Simulation summary

Crystal & Symmetry & Functional & Remark & Result \\
\hline
Y$_2$SiS & No. 166 & HSE & - & elastic stiffness constant C$_{13}$ 48.29 GPa; elastic stiffness constant C$_{33}$ 130.5 GPa; elastic stiffness constant C$_{44}$ 64.63 GPa; ν (Hill average) 0.238; v$_L$ (polycrystal) 5.633 km/s; aggregate shear-wave velocity V$_S$ 3.302 km/s \\
SnC$_2$N$_4$ & No. 224 & GGA-PBEsol & without LO-TO splitting & ω$_{max}$(Γ) 2375 cm-1 \\